Calculated properties

With HSEsol, we obtain for gallium substituting for zinc (site 2 of 2) in 4H-ZnS (under +1.6% of biaxial strain in the (0001) plane, 1 in 16) (remark: doubtful: differences from other cells or methods may come from unequal k-meshes, smearings or other settings) a computed largest E_g near the Fermi energy of 2.280 eV. In experiments on undoped ZnS (4H, P63mc), the band gap is 3.85 eV.